DFT results

BiMnMg<sub>14</sub> (space group P-6m2), substitutional Cd impurity at the Mg site (Cd<sub>Mg</sub>) (next to 2 Bi and 10 Mg), 1/42 substitution / DFT-PBEsol / substitution energy E<sub>sub</sub>: -0.09 eV
In5Ga2AsSb6 (space group Cm), Pb substituting for Ga (next to 1 As and 3 Sb), 1 in 6 / vdW-DF2 (remark: doubtful: it includes the strain energy of another functional's geometry) / substitution energy E<sub>sub</sub>: 0.47 eV
Ga<sub>4</sub>Zn<sub>3</sub>PtCa<sub>2</sub> (space group P-4m2), substitutional Zr impurity at the Ca site (Zr<sub>Ca</sub>), 1/8 substitution / r2SCAN+SOC (remark: doubtful: it includes the strain energy of another functional's geometry) / substitution energy E<sub>sub</sub>: 0.76 eV
Al<sub>4</sub>InP<sub>3</sub>Sb<sub>2</sub> (space group R3m), substitutional Sn impurity at the In site (Sn<sub>In</sub>), 1/4 substitution / PET-OMAD-S (machine-learned potential) / substitution energy E<sub>sub</sub>: 0.51 eV
H<sub>6</sub>NC<sub>2</sub>OCl (space group P2<sub>1</sub>/m), substitutional Si impurity at the N site (Si<sub>N</sub>), 1/4 substitution / r2SCAN+D3(BJ) / substitution energy E<sub>sub</sub>: 3.40 eV
TaBiBa<sub>2</sub>O<sub>6</sub> (space group R-3), substitutional Sr impurity at the Ta site (Sr<sub>Ta</sub>), 1/4 substitution / r2SCAN+D3(BJ)-ATM / substitution energy E<sub>sub</sub>: 6.52 eV
Hf<sub>5</sub>N<sub>4</sub> (space group R-3m), substitutional Ti impurity at the Hf site (Ti<sub>Hf</sub>) (site 1 of 3), 1/20 substitution / DFT-PBEsol / substitution energy E<sub>sub</sub>: 0.06 eV
Ba2In7Al (space group C222), Pb substituting for In (site 1 of 5), 1 in 21 / BLYP (remark: doubtful: it includes the strain energy of another functional's geometry) / substitution energy E<sub>sub</sub>: 0.14 eV
Sn<sub>4</sub>CoMn (space group C2/m), substitutional Ni impurity at the Co site (Ni<sub>Co</sub>), 1/4 substitution / PET-OMat-S (machine-learned potential) (remark: doubtful) / substitution energy E<sub>sub</sub>: -0.06 eV
Sr2AlNbO6 (space group Fm-3m), Y substituting for Nb, 1 in 4 / DFT (r2SCAN) / substitution energy E<sub>sub</sub>: 4.60 eV
Ga<sub>2</sub>CuNi<sub>3</sub>Zr<sub>2</sub> (space group P3m1), substitutional Sn impurity at the Ga site (Sn<sub>Ga</sub>) (next to 3 Cu and 3 Ni), 1/8 substitution / DFT-PBEsol / substitution energy E<sub>sub</sub>: 0.30 eV
CsAuH3 (space group I4/mmm), Sr substituting for Cs, 1 in 6 / hybrid DFT (HSE06) (remark: doubtful: it includes the strain energy of another functional's geometry) / substitution energy E<sub>sub</sub>: 0.66 eV
zinc blende SiGe (space group F-43m), substitutional Re impurity at the Si site (Re<sub>Si</sub>), 1/27 substitution / DFT (r2SCAN) / substitution energy E<sub>sub</sub>: 3.22 eV
RhCr3S6 (space group R-3), Sn substituting for Cr (site 2 of 2), 1 in 9 / hybrid DFT (HSE06) / substitution energy E<sub>sub</sub>: 2.41 eV
Sn2OF5 (space group C2/m), S substituting for O, 1 in 4 / mBEEF (remark: doubtful: it includes the strain energy of another functional's geometry) / substitution energy E<sub>sub</sub>: 3.21 eV
NiGe (space group P4/nmm), substitutional Fe impurity at the Ni site (Fe<sub>Ni</sub>), 1/16 substitution / PET-OMat-S (machine-learned potential) / substitution energy E<sub>sub</sub>: 0.47 eV
chalcopyrite CdSnP2 (space group I-42d), Mo substituting for Sn, 1 in 8 / GAM / substitution energy E<sub>sub</sub>: 1.59 eV
B2 RuSi, substitutional Sb impurity at the Si site (Sb<sub>Si</sub>), 1/16 substitution / DFT-PBEsol (remark: doubtful) / substitution energy E<sub>sub</sub>: 2.76 eV
PtTiS<sub>2</sub>Se<sub>2</sub> (space group Pm), substitutional Te impurity at the Se site (Te<sub>Se</sub>) (next to 1 Pt and 2 Ti), 1/8 substitution / rVV10 / substitution energy E<sub>sub</sub>: 0.36 eV
Al6Ge5 (space group R-3c), Bi substituting for Al, 1 in 24 / hybrid DFT (HSE06) / substitution energy E<sub>sub</sub>: 1.77 eV
TlCr3Se5 (space group P-1), Mn substituting for Cr (site 3 of 4), 1 in 12 / DFT-PBEsol / substitution energy E<sub>sub</sub>: 0.24 eV
AuNb<sub>2</sub>C (space group R-3m), substitutional Cd impurity at the Au site (Cd<sub>Au</sub>), 1/7 substitution / DFT-PBEsol / substitution energy E<sub>sub</sub>: 0.35 eV
Hg<sub>2</sub>Cd<sub>3</sub>Se<sub>4</sub>Te (space group P1), substitutional Cu impurity at the Hg site (Cu<sub>Hg</sub>) (next to 2 Se and 2 Te), 1/6 substitution / r2SCAN+D3(BJ) (remark: doubtful: it includes the strain energy of another functional's geometry) / substitution energy E<sub>sub</sub>: 0.53 eV
K2TlAsCl6 (space group R3), Rb substituting for K (site 1 of 2), 1 in 6 / DFT-PBEsol / substitution energy E<sub>sub</sub>: -0.05 eV
Hf3Zr3IrSb2 (space group P31m), Mn substituting for Zr, 1 in 9 / DFT (r2SCAN) / substitution energy E<sub>sub</sub>: 1.64 eV
Co<sub>6</sub>Ti<sub>5</sub>Sc (space group C2/m), substitutional Zr impurity at the Ti site (Zr<sub>Ti</sub>) (site 2 of 3), 1/10 substitution / DFT-PBEsol / substitution energy E<sub>sub</sub>: 0.42 eV
CoTiSi (space group P-62m), substitutional Ag impurity at the Si site (Ag<sub>Si</sub>) (next to 3 Co and 6 Ti), 1/9 substitution / r2SCAN+SOC (remark: doubtful: it includes the strain energy of another functional's geometry) / substitution energy E<sub>sub</sub>: 3.83 eV
Ni<sub>3</sub>CuSr<sub>2</sub>Sb<sub>4</sub> (space group C222), substitutional Pt impurity at the Ni site (Pt<sub>Ni</sub>) (5-fold site), 1/9 substitution / DFT (r2SCAN) / substitution energy E<sub>sub</sub>: -0.67 eV
LaAs5 (space group P21/m), P substituting for As (5-fold site), 1 in 30 / r2SCAN+SOC (remark: doubtful: it includes the strain energy of another functional's geometry) / substitution energy E<sub>sub</sub>: 0.08 eV
MgZn2S3 (space group P31m), P substituting for S (next to 4 Zn), 1 in 18 / MACE-MPA-0 (machine-learned potential) / substitution energy E<sub>sub</sub>: 1.63 eV
ZnSr<sub>2</sub>Sb<sub>2</sub> (space group Ibam), substitutional Sn impurity at the Sb site (Sn<sub>Sb</sub>), 1/12 substitution / hybrid DFT (HSE06) / substitution energy E<sub>sub</sub>: 1.65 eV
YSc3Cu4 (space group P4/mmm), Nb substituting for Sc (site 3 of 3), 1 in 12 / DFT-PBEsol / substitution energy E<sub>sub</sub>: 1.17 eV